DFT results

We ran DFT-r2SCAN on HfZr2IrCu2Al3 (space group Amm2) and found that its number of electrons in occupied 5d states per Hf atom is 3.0, its centre of gravity of the occupied Hf 5d states with respect to the Fermi energy is -2.10 eV, its number of electrons in occupied 4d states per Zr atom is 3.1, its centre of gravity of the occupied Zr 4d states with respect to the Fermi energy is -1.91 eV, its number of electrons in occupied 5d states per Ir atom is 8.1 and its centre of gravity of the occupied Ir 5d states with respect to the Fermi energy is -3.25 eV. We ran DFT-r2SCAN on SmIr2Si2 (space group P4/nmm) and found that its compression modulus is 190 GPa.